Task: estimate the r²SCAN result for rhombohedral TlAl3B4O12 (R32).
Answer: electron effective mass 0.55 m_e

Q: What does r2SCAN+U give for monoclinic SnCrLaSrO6 (Pc)?
A: The electron effective mass is 0.96 m_e.

Q: What does r2SCAN+rVV10 give for monoclinic YAgKBr5 (C2/c)?
A: The electron effective mass is 0.80 m_e.

Task: estimate the r²SCAN result for triclinic RbNTeO3F4 (P-1).
Answer: electron effective mass 7.90 m_e

Q: What does r2SCAN+rVV10 give for tetragonal CuFr2Cl5 (I4mm)?
A: The electron effective mass is 7.80 m_e.

Q: What does r2SCAN+rVV10 give for monoclinic Na6Si2Se7 (C2/c)?
A: The electron effective mass is 0.31 m_e.

Q: What does r2SCAN+rVV10 give for monoclinic PuSc2Br6 (C2/m)?
A: The electron effective mass is 11.00 m_e.

Q: What does r²SCAN give for orthorhombic Cs2PO3F (Pnma)?
A: The electron effective mass is 0.46 m_e.

Task: estimate the r²SCAN result for hexagonal CrAgS2 (P63/mmc).
Answer: electron effective mass 0.66 m_e

Q: What does r²SCAN give for cubic HfBiSrKO6 (F-43m)?
A: The electron effective mass is 0.38 m_e.

Q: What does r2SCAN+U give for triclinic MnNa6F12 (P-1)?
A: The electron effective mass is 44.00 m_e.

Q: What does r2SCAN+rVV10 give for monoclinic C13H12O5 (P21)?
A: The electron effective mass is 2.30 m_e.